Simulation summary

the study of a defect (r2SCAN+rVV10, against HSE06's band edges) gives Ge on Se's site in Mg4CdSe5 (P3m1) a defect formation energy E_f (EF at midgap, most favorable chemical potentials) of 2.79 eV.
the study of a defect (r2SCAN, against HSE06's band edges) gives interstitial Zn in ScBi3O6 (R-3) a defect formation energy E_f (EF at midgap, most favorable chemical potentials) of 1.65 eV and an interstitial formation energy at mid-gap (elemental reference) of 0.51 eV.
the study of a defect (r2SCAN+rVV10, against HSE06's band edges) predicts that interstitial Mg in GaIn3Sb4 (P-43m) has a defect formation energy E_f (EF at midgap, most favorable chemical potentials) of 0.90 eV and an interstitial formation energy at mid-gap (elemental reference) of 0.35 eV.
the study of a defect (r2SCAN, against HSE06's band edges) gives a native N interstitial in Zr3O3N2 (Cmcm) a defect formation energy E_f (EF at midgap, most favorable chemical potentials) of 3.30 eV and an interstitial formation energy at mid-gap (elemental reference) of 2.27 eV.
the study of a defect (r2SCAN, against HSE06's band edges, with one trapped carrier's self-interaction removed) gives interstitial B in Ti4BaO9 (Pmmn) a defect formation energy E_f (EF at midgap, most favorable chemical potentials) of -3.38 eV and an interstitial formation energy at mid-gap (elemental reference) of -4.28 eV.
the study of a defect (r2SCAN, against HSE06's band edges) predicts that a Sn atom occupying a Sc lattice site in Sc2Sr2O5 (C2/m) has a defect formation energy E_f (EF at midgap, most favorable chemical potentials) of 0.45 eV.
the study of a defect (r2SCAN, against HSE06's band edges) gives interstitial F in AlLuO3 perovskite a defect formation energy E_f (EF at midgap, most favorable chemical potentials) of 3.70 eV and a mid-gap formation enthalpy ΔHf of the F interstitial (Δμ_F = 0 relative to the element) of 0.36 eV.
the study of a defect (r2SCAN, against HSE06's band edges, with one trapped carrier's self-interaction removed) gives a W atom occupying a vanadium lattice site in V2TiO7 (Pa-3) a defect formation energy E_f (EF at midgap, most favorable chemical potentials) of -0.57 eV.
the study of a defect (r2SCAN+rVV10, against HSE06's band edges) predicts that Si on S's site in MoS2 (P63/mmc) has a defect formation energy E_f (EF at midgap, most favorable chemical potentials) of 2.48 eV.
the study of a defect (r2SCAN+rVV10, against HSE06's band edges) gives interstitial H in CdHg3Te4 (P-43m) a defect formation energy E_f (EF at midgap, most favorable chemical potentials) of 1.46 eV.
the study of a defect (r2SCAN+rVV10, against HSE06's band edges) predicts that interstitial N in HgCdSe2 (P-4m2) has a defect formation energy E_f (EF at midgap, most favorable chemical potentials) of 3.95 eV and an interstitial formation energy at mid-gap (elemental reference) of 2.92 eV.
the study of a defect (r2SCAN, against HSE06's band edges) gives interstitial Cl in SrLaAl3O7 (Cmm2) a defect formation energy E_f (EF at midgap, most favorable chemical potentials) of 2.30 eV and a mid-gap formation enthalpy ΔHf of the Cl interstitial (Δμ_Cl = 0 relative to the element) of 0.62 eV.
the study of a defect (r2SCAN, against HSE06's band edges) predicts that interstitial As in Sn3GeO8 (Immm) has a defect formation energy E_f (EF at midgap, most favorable chemical potentials) of 0.99 eV and an interstitial formation energy at mid-gap (elemental reference) of 0.99 eV.
the study of a defect (r2SCAN+rVV10, against HSE06's band edges) gives Os on Ta's site in Ba3TaAs3O (Pnma) a defect formation energy E_f (EF at midgap, most favorable chemical potentials) of 2.86 eV and a mid-gap defect formation energy minimised over sites and allowed chemical potentials of 2.86 eV.
the study of a defect (r2SCAN+rVV10, against HSE06's band edges) predicts that interstitial H in PbBr2 (P-3m1) has a defect formation energy E_f (EF at midgap, most favorable chemical potentials) of 1.62 eV.
the study of a defect (r2SCAN, against HSE06's band edges) gives Sb on S's site in AgZn3GaS5 (P1) a defect formation energy E_f (EF at midgap, most favorable chemical potentials) of 1.94 eV.
the study of a defect (r2SCAN, against HSE06's band edges) gives a Cu atom occupying an Al lattice site in Al3GaN4 (Pm) a defect formation energy E_f (EF at midgap, most favorable chemical potentials) of 3.62 eV.
the study of a defect (r2SCAN, against HSE06's band edges) gives a Co atom occupying a Si lattice site in KSi2P3 (C2/c) a defect formation energy E_f (EF at midgap, most favorable chemical potentials) of 2.28 eV.
the study of a defect (r2SCAN, against HSE06's band edges) predicts that interstitial Li in YTa3N6 (P21/m) has a defect formation energy E_f (EF at midgap, most favorable chemical potentials) of 0.40 eV and an interstitial formation energy at mid-gap (elemental reference) of -1.31 eV.
the study of a defect (r2SCAN+rVV10, against HSE06's band edges) gives interstitial H in cristobalite-like GeSe2 (I-42d) a defect formation energy E_f (EF at midgap, most favorable chemical potentials) of 1.52 eV.
the study of a defect (r2SCAN, against HSE06's band edges) gives a Co atom occupying an In lattice site in InAgS2 (Pna2_1) a defect formation energy E_f (EF at midgap, most favorable chemical potentials) of 0.87 eV.
the study of a defect (r2SCAN, against HSE06's band edges) predicts that Cu on B's site in BN (F-43m) has a defect formation energy E_f (EF at midgap, most favorable chemical potentials) of 6.35 eV.
the study of a defect (r2SCAN, against HSE06's band edges) gives a Co atom occupying a C lattice site in ZnH2C4O4 (C2/c) a defect formation energy E_f (EF at midgap, most favorable chemical potentials) of 2.06 eV.
the study of a defect (r2SCAN, against HSE06's band edges) gives a native Zn interstitial in ZnMg5N4 (Pmmn) a defect formation energy E_f (EF at midgap, most favorable chemical potentials) of 0.15 eV and an interstitial formation energy at mid-gap (elemental reference) of 0.15 eV.